DFT results

crystal, case, theory, remark, r(Al···N) of the scissile bond in the transition structure [Å], TS imaginary mode frequency with a frozen slab (absolute value) [1/cm], "q_ads(TS), net Bader charge [e]", ZPE(TS) − ZPE(reactant state) [eV]
reaction Al(N(CH3)2)3* → Al(N(CH3)2)2* + N(CH3)2* on Al/Sc-terminated Al3Sc(111) precovered with 2.0 (MeCp) per nm², surface cell area 2.03 nm², rev-vdW-DF2, the surface itself rearranges, 2.81, 76, -1.26, -0.04
reaction Al(N(CH3)2)(acac)* → Al(acac)* + N(CH3)2* on Al-terminated Ni2Al3(10-11), acac: acetylacetonate, rev-vdW-DF2, -, 3.41, 80, -2.46, -0.08
reaction AlH2(N(CH3)3)* → AlH2* + N(CH3)3* on Al/Cu-terminated η2-CuAl(001) (axes b < c < a), -, rev-vdW-DF2, -, 3.18, 22, -0.54, -0.09
reaction Al(CH3CH(CH2)CH3)2(dmap)* → Al(CH3CH(CH2)CH3)2* + dmap* on Al/Cu-terminated θ-CuAl2(101), dmap: 1-dimethylamino-2-propoxide, rev-vdW-DF2, the surface itself rearranges; DFT didn't follow the whole path, 4.17, 40, -0.81, -0.08